Calculated properties

r2SCAN+U predicts that CsCe(CO₃)₂ (C2/c) has an opposite-spin valence band edge below the VBM of 2.06 eV and a CBM offset between the two spin channels of 0.72 eV.